DFT results

Crystal  System  Functional  Wiberg bond index of the In–P bond to the leaving group  IAO partial charge of the central In [e]  IAO charge on the leaving P [e]  Wiberg index for the partially formed In-F bond
the second transition state in the aqueous cleavage of the In-P bond of In(OH)2(H2O)-PH2 (a cluster model of InP) by HF  4 further explicit waters, etchant at 1 mol/L, a path on which the metal first binds the new group; at this point: In-F forms  ωB97M-V/SMD//B3LYP-D4  0.56  1.46  0.24  0.03